Within DFT (LDA), a two-dimensional (2D) nanosheet of monoclinic TiS₃ in P2₁/m, No. 11 (thickness 1 layer) is found to have a VBM depth below vacuum of 5.6 eV.

Within PBE+D3(BJ), a two-dimensional (2D) nanosheet of skippenite (Bi₂Se₂Te) (2-layer-thick film) is found to have a VBM depth below vacuum of 5.5 eV.

Within DFT (LDA), a (101) slab of TiO₂ (roughly 10 angstroms thick) is found to have a VBM depth below vacuum of 6.9 eV.

A two-dimensional (2D) nanosheet of MoSSe was studied in HSEsol (remark: doubtful), where its VBM depth below vacuum equals 6.5 eV.

the trigonal InGaNSb (112̄0) surface in P3m1, No. 156 (film thickness 7.8 Å) was studied in DFT (r2SCAN), where its VBM depth below vacuum equals 4.7 eV.

Within hybrid DFT (HSE06), the chalcopyrite CuGaSe₂ (110) surface (film thickness 4.0 Å) is found to have a VBM depth below vacuum of 6.2 eV.

the trigonal InSc₂N₃ (112̄0) surface in P3m1, No. 156 (film thickness 6.9 Å) was studied in optB88-vdW, where its VBM depth below vacuum equals 4.3 eV.

the chalcopyrite Ga₂PAs (110) surface (film thickness 5.9 Å) was studied in DFT (r2SCAN), where its VBM depth below vacuum equals 5.4 eV.

A two-dimensional (2D) nanosheet of monoclinic Sn₂S₃Se in Cm, No. 8 (2-layer-thick film) was studied in DFT (LDA) (remark: doubtful), where its VBM depth below vacuum equals 6.2 eV.

the Ge (001) surface (9.9 Å thick hydrogen-passivated film) was studied in PBE+D3(BJ), where its VBM depth below vacuum equals 4.7 eV.

A sheet of hexagonal GaTe in P63/mmc (2 layers) was studied in PBE+D3, where its VBM depth below vacuum equals 4.8 eV. As measured, GaTe (C2/m) has an ionisation energy of 4.95 eV.

The (11-20) surface of GaAlP2 in P3m1 (3.9 Å film) was studied in PBE+D3(BJ), where its VBM depth below vacuum equals 5.9 eV.

A two-dimensional (2D) nanosheet of rhombohedral GeTiO₃ in R3̄, No. 148 (thickness 1 layer) was studied in r2SCAN+rVV10, where its VBM depth below vacuum equals 6.1 eV.

the monoclinic HfMoO₅ (010) surface in Cm, No. 8 (film thickness 3.8 Å) was studied in DFT (r2SCAN), where its VBM depth below vacuum equals 7.1 eV.

the tetragonal LiAgCl₂ (110) surface in P4/mmm, No. 123 (film thickness 5.3 Å) was studied in MS2, where its VBM depth below vacuum equals 5.4 eV.

Within DFT (r2SCAN), the rutile HfO₂ (100) surface in P4₂/mnm, No. 136 (film thickness 12.1 Å) is found to have a VBM depth below vacuum of 8.1 eV.